Simulation summary

r2SCAN meta-GGA gives an In atom (bonded to 5 O; 3.82 Å from the defect) at interstitial H (charge -1; as H on metal; nearest metals Zn at 1.7 Å, Zn at 1.7 Å, Zn at 2.6 Å, Zn at 2.8 Å and Zn at 3.3 Å) in amorphous InGaZnO4 (remark: not checked against measurements; a learned potential made the glass; usually not the lowest form at this charge; includes a lasting rearrangement of the glass; without the cell's charged background, about 0.2 eV higher per unit of positive charge; with the core hole its sign may differ) an initial-state In 1s binding-energy shift (relative to its element's mean in the defect-free film) of -0.05 eV and an initial-state In 1s binding-energy shift (relative to the same atom without the defect) of 0.12 eV.